DFT results

[r2SCAN+SOC] Nb1 Ru2 Zn1 (space group Fm-3m, #225): DOS near E_F (about ±0.2 eV) = 0.829 states/eV per atom
[LDA] cubic LaTiO3 (space group Pm-3m, #221), at 4 GPa: DOS near E_F (about ±0.2 eV) = 0.404 states/eV per atom
[optB88-vdW] Nb3GaN (space group Cmcm), +1.6% biaxial strain in the (001) plane, other dimensions held: DOS near E_F (about ±0.2 eV) = 0.498 states/eV per atom
[LAK] Ca1 Fe1 O6 Pb1 Sr1 (space group F-43m, #216): DOS near E_F (about ±0.2 eV) = 0.105 states/eV per atom, spin polarization around the Fermi energy = 99.94 %, largest atomic spin magnetic moment = 3.540 μB
[LDA] Ag1 Cu3 Zn4 (space group P4/mmm, #123), -0.75% uniaxial strain along [001]: DOS near E_F (about ±0.2 eV) = 0.242 states/eV per atom, energy relative to the unstrained structure = 0.155 meV/atom, stress along the uniaxial loading direction (positive for tension) = -0.372 GPa
[HSE06] LaMnSb2 (space group P4/nmm): DOS near E_F (about ±0.2 eV) = 0.438 states/eV per atom, spin polarization around the Fermi energy = 14.54 %, largest atomic spin magnetic moment = 4.160 μB
[HSE06] Au1 Pd1 V1 (space group Pmmm, #47): DOS near E_F (about ±0.2 eV) = 0.400 states/eV per atom
[AM05] Ge2 La4 S1 Se1 (space group Cmmm, #65): DOS near E_F (about ±0.2 eV) = 0.299 states/eV per atom
[TPSS] C4 Si1 Ti2 W1 (space group P3m1, #156): DOS near E_F (about ±0.2 eV) = 0.273 states/eV per atom
[AM05] Co4 Nb1 Rh1 (space group F-43m, #216), spins up-up-down-down: DOS near E_F (about ±0.2 eV) = 2.321 states/eV per atom, largest atomic spin magnetic moment = 0.012 μB, relative energy vs. the run started with all spins parallel = 63.52 meV per Co atom
[BEEF-vdW] Ga5 Sc4 Sr1 (space group P4/mmm, #123) (remark: doubtful): DOS near E_F (about ±0.2 eV) = 0.548 states/eV per atom
[r²SCAN] WC-type ZrTe, -3% uniaxial strain along [1-100]: DOS near E_F (about ±0.2 eV) = 0.128 states/eV per atom, energy relative to the unstrained structure = 7.052 meV/atom, stress along the uniaxial loading direction (positive for tension) = -3.200 GPa
[PBEsol] Fe1 Mn3 Pt4 (space group P4/mmm, #123) (remark: not the ground state): DOS near E_F (about ±0.2 eV) = 0.760 states/eV per atom, spin polarization around the Fermi energy = -5.78 %, Hill-averaged shear modulus G_H = 73.65 GPa, E_VRH = 194.2 GPa, C11 = 284.7 GPa, C12 = 59.01 GPa
[AM05] α-Ta2C: DOS near E_F (about ±0.2 eV) = 0.237 states/eV per atom
[PBEsol] Ag1 Al3 Eu1 (space group I4mm, #107): DOS near E_F (about ±0.2 eV) = 1.455 states/eV per atom, spin polarization around the Fermi energy = 73.19 %, Hill-averaged shear modulus G_H = 37.72 GPa, E_VRH = 96.42 GPa, C11 = 117.2 GPa, C12 = 36.55 GPa
[PBEsol] Cu1 Ge1 Tm1 (space group P6_3mc, #186), +1.2% uniaxial strain along [11-20] (remark: doubtful): DOS near E_F (about ±0.2 eV) = 2.834 states/eV per atom, energy relative to the unstrained structure = 1.172 meV/atom
[PBEsol+SOC] Co4 Hf5 Mo1 (space group P4/mmm, #123), +4.5% shear strain between [100] and [001]: DOS near E_F (about ±0.2 eV) = 0.907 states/eV per atom, largest atomic spin magnetic moment = 0.809 μB, maximum absolute site-resolved orbital moment m_orb = 0.058 μB
[r2SCAN+SOC] Ca1 La1 Te4 Y2 (space group P2/m, #10), -0.8% uniaxial strain along [001]: DOS near E_F (about ±0.2 eV) = 0.526 states/eV per atom
[PBEsol] B2 AgSc (space group Pm-3m, #221), +1% biaxial strain in the (001) plane, other dimensions held: DOS near E_F (about ±0.2 eV) = 0.865 states/eV per atom, mean magnitude of the group velocity on the Fermi surface = 4.311 10⁵ m/s, energy relative to the unstrained structure = 2.083 meV/atom, direction-averaged in-plane stress σ_ip (positive for tension) = 1.803 GPa
[PBEsol] Mg4Ni3In (space group P4/mmm), on the lattice of Mg4Pd3In: DOS near E_F (about ±0.2 eV) = 0.531 states/eV per atom
[r²SCAN] CrAs (space group I41md), on the lattice of VAs: DOS near E_F (about ±0.2 eV) = 0.449 states/eV per atom, mean magnitude of the group velocity on the Fermi surface = 3.416 10⁵ m/s, spin polarization around the Fermi energy = 59.85 %, largest atomic spin magnetic moment = 3.128 μB [experimental value: unstrained CrAs (MnP type, Pnma): ordered moment 1.67 μB (for Cr, double helix)]
[PBEsol] Mo1 Ru8 (space group I4/mmm, #139): DOS near E_F (about ±0.2 eV) = 1.073 states/eV per atom
[r²SCAN] Ba1 Ir1 La2 (space group R-3m, #166): DOS near E_F (about ±0.2 eV) = 0.878 states/eV per atom, mean magnitude of the group velocity on the Fermi surface = 3.339 10⁵ m/s
[PBEsol] MnAgTl2Te4 (space group I-42m): DOS near E_F (about ±0.2 eV) = 0.375 states/eV per atom, spin polarization around the Fermi energy = -51.61 %, Hill-averaged shear modulus G_H = 8.85 GPa, E_VRH = 24.50 GPa, C11 = 46.29 GPa, C12 = 31.75 GPa
[r²SCAN] Ni3 Pd1 (space group I4/mmm, #139): DOS near E_F (about ±0.2 eV) = 1.271 states/eV per atom, spin polarization around the Fermi energy = -81.91 %, Hill-averaged shear modulus G_H = 86.84 GPa, E_VRH = 228.3 GPa, C11 = 284.6 GPa, C12 = 165.7 GPa
[PBEsol] RbIr3O6 (space group C2/m): DOS near E_F (about ±0.2 eV) = 0.755 states/eV per atom
[PBEsol] CaAu2Sn7 (space group I4/mmm), +1.5% uniaxial strain along [001]: DOS near E_F (about ±0.2 eV) = 0.480 states/eV per atom, stress along the uniaxial loading direction (positive for tension) = 0.244 GPa
[HSE06] In2 Ni3 Pt1 Zr2 (space group P-4m2, #115): DOS near E_F (about ±0.2 eV) = 0.537 states/eV per atom
[HSE06] Au1 Bi1 Sr1 (space group R3m, #160): DOS near E_F (about ±0.2 eV) = 0.094 states/eV per atom
[optB88-vdW] PbO2 (space group I41/amd), +3% biaxial strain in the (100) plane, other dimensions held: DOS near E_F (about ±0.2 eV) = 0.670 states/eV per atom
[r²SCAN] Ca1 Cu1 Ga2 Pd1 (space group I-4m2, #119): DOS near E_F (about ±0.2 eV) = 0.417 states/eV per atom
[rev-vdW-DF2] Bi1 Cu1 Zn1 (space group Cmcm, #63): DOS near E_F (about ±0.2 eV) = 0.299 states/eV per atom